{"compound": "Σ3 (110) twist grain boundary in rock-salt MgO", "method": "DFT (r2SCAN)", "nearest-neighbor Mg-Mg distance [Å]": 2.77, "d_min(Mg-O) [Å]": 1.92, "nearest-neighbor O-O distance [Å]": 2.82}